Calculated properties

* Sc2BiS (R-3m), (11-20) surface, 3.8 Å film: rev-vdW-DF2 (remark: doubtful: it includes the strain energy of another functional's geometry) γ_surf 0.85 J/m²
* CoIr4 (#87), (110) slab, 4.2 Å thick layer: HSE12s (remark: doubtful: it includes the strain energy of another functional's geometry) γ_surf 3.33 J/m²
* AgAl7 (R-3m), (11-20) surface, 5.7 Å film: MACE-MPA-0 (machine-learned potential) γ_surf 0.85 J/m²
* CuAuPtTi (#119), (100) slab, 7.8 Å thick layer: DFT (PBEsol) γ_surf 2.06 J/m²
* MoTiC (#160), (11-20) slab, 9.1 Å thick layer: PET-OMat-S (machine-learned potential) γ_surf 3.03 J/m²
* NiPt2Ti3Ge3 (#156), (11-20) slab, 8.2 Å thick layer: SOGGA (remark: doubtful: it includes the strain energy of another functional's geometry) γ_surf 2.26 J/m²
* Zr2B (#160), (11-20) slab, 9.5 Å thick layer: hybrid DFT (HSE06) (remark: doubtful: it includes the strain energy of another functional's geometry) γ_surf 2.21 J/m²
* Th2Ge (I4/mcm), (101) surface, 11.6 Å film: SevenNet-0 (machine-learned potential) γ_surf 0.96 J/m²
* Au2AgZn4 (R-3m), (0001) surface, 6.9 Å film: HSE12s (remark: doubtful: it includes the strain energy of another functional's geometry) γ_surf 0.93 J/m²
* AlAuS2 (#15), (001) slab, 11.7 Å thick layer: DFT (r2SCAN) γ_surf 0.36 J/m²
* NaScS2 (R-3m), (11-20) surface, 5.6 Å film: DFT (PBEsol) γ_surf 0.94 J/m²
* L12 InAg3, (111) slab, 4.8 Å thick layer: hybrid DFT (HSE06) (remark: doubtful: it includes the strain energy of another functional's geometry) γ_surf 0.58 J/m²
* scandium orthoaluminate (ScAlO3) (#11), (010) slab, 6.5 Å thick layer: rigid-ion Morse (force field) γ_surf 1.91 J/m²
* ZnCu2Sc2 (#127), (100) slab, 10.5 Å thick layer: WC (remark: doubtful: it includes the strain energy of another functional's geometry) γ_surf 1.56 J/m²
* PtNb4 (#12), (001) slab, 8.2 Å thick layer: DFT (PBEsol) γ_surf 2.58 J/m²
* InCu3Au2 (#189), (10-10) slab, 12.7 Å thick layer: DFT (PBEsol) (remark: doubtful: the cells may differ in a second way, such as a distortion that only some of them made, so their differences needn't come from the stated change) γ_surf 1.19 J/m²
* InPtSr (#189), (10-10) slab, 6.6 Å thick layer: DFT (LDA) (remark: doubtful: it includes the strain energy of another functional's geometry) γ_surf 1.06 J/m²
* HgAg2GeSe3Te (#8), (010) slab, 4.2 Å thick layer: MACE-MPA-0 (machine-learned potential) γ_surf 0.25 J/m²
* ZnCuBa2 (#194), (10-10) slab, 11.5 Å thick layer: WC γ_surf 0.93 J/m²
* Ba3Sr3Ca (P63/m), (0001) surface, 10.3 Å film: DFT (r2SCAN) γ_surf 0.36 J/m²
* InZnAuSc (#216), (110) slab, 4.7 Å thick layer: r2SCAN+SOC (remark: doubtful: it includes the strain energy of another functional's geometry) γ_surf 0.97 J/m²
* CoMgGe (#129), (100) slab, 9.6 Å thick layer: MACE-MPA-0 (machine-learned potential) γ_surf 1.20 J/m²
* Ta3C2 (#166), (11-20) slab, 9.4 Å thick layer: PET-OMat-S (machine-learned potential) γ_surf 3.21 J/m²
* Sr4SSe3 (#13), (110) slab, 11.0 Å thick layer: DFT (PBEsol) γ_surf 0.63 J/m²